Computed values

| compound | symmetry | method | remark | maximum zone-center phonon frequency (no LO-TO splitting) [1/cm] |
|---|---|---|---|---|
| HfPd2Si2 | I4/mmm | DFT-PBEsol | without LO-TO splitting | 551 |
| SrAuP | P213 | SevenNet-0 (machine-learned potential) | without LO-TO splitting | 256 |
| Pd8SnAs2 | P-1 | PET-MAD-S 1.6 (machine-learned potential) | without LO-TO splitting | 234 |
| RbClF | I4/mmm | vdW-DF-cx | without LO-TO splitting | 412 |
| BaTiV2O8 | P-3m1 | SevenNet-0 (machine-learned potential) | without LO-TO splitting | 941 |
| Sn2Ge3C | Imm2 | DFT (LDA) | without LO-TO splitting | 642 |
| CrAsSe | P213 | DFT-PBEsol | without LO-TO splitting | 273 |
| HfSeHBr | R3m | MACE-MPA-0+D3(BJ) (machine-learned potential) | without LO-TO splitting | 1102 |
| Sr4IrPd | C2/c | DFT-PBEsol | without LO-TO splitting | 169 |
| AuIn3 | Pmmn | PET-OMat-S (machine-learned potential) | doubtful: it relaxed to a cell whose proportions differ from the given one's by over 8%; without LO-TO splitting | 155 |
| FeCo6Ni2 | Immm | SevenNet-l3i5 (machine-learned potential) | without LO-TO splitting | 286 |
| CoPtNi2 | I-4m2 | EAM (force field) | without LO-TO splitting | 283 |
| CaLa4Ag5 | P4/mmm | DFT-PBEsol | without LO-TO splitting | 167 |
| CaSnN2 | R-3m | PET-OMAD-S (machine-learned potential) | without LO-TO splitting | 553 |
| AgCdAlTe3 | Cm | DFT-PBEsol | without LO-TO splitting | 323 |
| PtAg8 | I4/mmm | DFT-PBEsol | without LO-TO splitting | 166 |